First-principles data

- Ti₂AuGa [P4₂/mmc, No. 131]: DFT (r2SCAN) mean atomic volume 16.1 Å³/atom
- MnTa₃V₈N₆ [Cm, No. 8]: DFT (r2SCAN) mean atomic volume 11.2 Å³/atom